Computed values

Na8P8O24·6H2O in P-1 by DFT-r2SCAN -> ⟨q_Bader⟩(Na) 0.90 e, ⟨q_Bader⟩(H) 0.62 e, ⟨q_Bader⟩(P) 3.85 e, ⟨q_Bader⟩(O) -1.51 e
AgZr₂TeO₈ in No. 12 by DFT-r2SCAN -> volume per atom 12.5 Å³/atom
LaZnSn in No. 194 by DFT-r2SCAN -> interband contribution to ε2 at 3 eV 16, interband contribution to ε2 at 5 eV 9.0
C₃H₇NO₂ in No. 19 by r2SCAN+rVV10 shifted to the HSE06 gap -> refractive index n along [100] at λ = 589 nm 1.52, refractive index nb at 589 nm 1.64, c-axis refractive index at 589 nm 1.55
Rb₂NaNpBr₆ in No. 14 by r2SCAN+U -> magnetization 0.13 T
Pd₉PtIn₂ in No. 123 by DFT-r2SCAN -> lightness in the CIE L*a*b* color space 83, a* 1, CIELAB b* (+ yellow, − blue) 3, C* value in CIELAB color space 3
ZrNi₄Al₈ in No. 139 by DFT-r2SCAN -> lightness in the CIE L*a*b* color space 76, a* 2, CIELAB b* (+ yellow, − blue) 3, C* value in CIELAB color space 4
TlRhNpSe₃ in No. 63 by r2SCAN+rVV10 -> distance between the nearest rhodium and selenium atoms 2.46 Å, distance between the nearest neptunium and selenium atoms 2.80 Å, distance between the nearest thallium and rhodium atoms 3.29 Å
Co₃O₅F in No. 31 by r2SCAN+U -> ⟨q_Bader⟩(Co) 1.66 e, ⟨q_Bader⟩(O) -0.86 e, ⟨q_Bader⟩(F) -0.67 e
BaMg₄Sn₈ in No. 139 by DFT-r2SCAN -> lightness in the CIE L*a*b* color space 89, a* 0.00, CIELAB b* (+ yellow, − blue) 1, C* value in CIELAB color space 1
Ti₂AuSn in No. 123 by DFT-r2SCAN -> ρλ along the worst axis 95.5 ×10⁻¹⁶ Ω m²
Ti₂Ru₃Ga in No. 164 by DFT-r2SCAN -> Re εr at 633 nm wavelength 26, imaginary part of the dielectric function at 633 nm 29
La₆BiAs₂S₃ in No. 12 by r2SCAN+rVV10 -> average atomic basin volume of lanthanum from Bader analysis 23.3 Å3, average atomic basin volume of bismuth from Bader analysis 41.4 Å3, average atomic basin volume of arsenic from Bader analysis 35.0 Å3, average atomic basin volume of sulfur from Bader analysis 30.0 Å3
Zr₂CuAl in No. 123 by DFT-r2SCAN -> stiffness coefficient c11 160 GPa, stiffness coefficient c12 76.8 GPa, stiffness coefficient c13 101 GPa, stiffness coefficient c33 165 GPa, stiffness coefficient c44 70.4 GPa, stiffness coefficient c66 56.4 GPa
Ca₂Cu₃Ge₂ in No. 12 by DFT-r2SCAN -> modulus of the germanium nuclear quadrupole coupling e²Qq/h 53.5 MHz, highest nuclear quadrupole resonance frequency of germanium 8.51 MHz
RbAl₂Br₈ in No. 12 by r2SCAN+rVV10 -> formation energy -1.24 eV atom⁻¹
TiVSnC in No. 164 by DFT-r2SCAN -> density of states at the Fermi energy including spin-orbit interaction 0.46 per eV per atom
CeYH₂Br₄ in No. 187 by r2SCAN+rVV10 -> Ce 5d orbital occupancy per atom 1.8, Ce 4f orbital occupancy per atom 1.2, centre of gravity of the occupied Ce 4f states with respect to the top of the valence band -0.34 eV, Y 4d orbital occupancy per atom 1.8, H 1s orbital occupancy per atom 1.2, centre of gravity of the occupied H 1s states with respect to the top of the valence band -3.77 eV
TlGdTe2 in R-3m by r2SCAN+rVV10 shifted to the HSE06 gap -> refractive index for 589 nm light polarised normal to the c axis 3.64, c-axis refractive index at 589 nm 3.65
Pd3Au2In8 in Cmmm by DFT-r2SCAN -> reflectance at 450 nm 68 %, reflectance at 550 nm 65 %, reflectance at 633 nm 63 %, reflectance at 650 nm 63 %
ordered FrI₀.₅Br₀.₅ in No. 166 by r2SCAN+rVV10 -> distance between the nearest francium and bromine atoms 3.70 Å, distance between the nearest francium and iodine atoms 3.89 Å
RhAsS in No. 198 by r2SCAN shifted to the HSE06 gap -> linear absorption coefficient (direct transitions, 589 nm) 0.00 per μm, theoretical maximum power conversion efficiency of a 0.5 μm thick solar cell from direct absorption 14.3 %
Ba2Mn2OSe2F2 in I4/mmm by DFT-HSE06 -> calculated bandgap energy 2.66 eV
Li3LaBi2 in P-3m1 by DFT-r2SCAN -> electron band mass 0.36 m_0
C₁₂H₁₈Dy₂N₂NiO₂₀ in No. 2 by r2SCAN+U+rVV10 (remark: 4f levels left out) -> ΔE_hull 108 meV/atom, volumetric mass density 2.59 g cm⁻³, net non-4f magnetic moment 2 μB per formula unit
NiCu4Zn4 in I4/mmm by DFT-r2SCAN -> distance between the nearest nickel and zinc atoms 2.46 Å, smallest copper–copper separation d_min 2.52 Å
KLiFeCl₄ in No. 4 by r2SCAN+U+rVV10 -> me* along a 6.4 m_0, me*[010] 8.6 m_0, effective electron mass along c* 27 m_0
EuAu₂Si₂ in No. 139 by DFT-r2SCAN -> stiffness coefficient c11 169 GPa, stiffness coefficient c12 44.0 GPa, stiffness coefficient c13 85.6 GPa, stiffness coefficient c33 179 GPa, stiffness coefficient c44 60.4 GPa, stiffness coefficient c66 29.4 GPa
AuBiSb in No. 5 by r2SCAN+rVV10 -> partial DOS of Au 5d states at EF per eV and Au atom 0.10, partial DOS of Bi 6s states at EF per eV and Bi atom 0.046, partial DOS of Bi 6p states at EF per eV and Bi atom 0.29, partial DOS of Sb 5s states at EF per eV and Sb atom 0.054, partial DOS of Sb 5p states at EF per eV and Sb atom 0.36
Rb3Sm3ZrSe8 in R-3m by r2SCAN+rVV10 -> energy offset between the first and second valence bands 0.00 eV
CaMn(PO₄)₂ in No. 147 by DFT-HSE06 -> calculated bandgap energy 3.26 eV
La₂Ge₂Bi in No. 65 by r2SCAN+rVV10 -> mean ε2 over 800–2500 nm (interband only, no Drude term) 27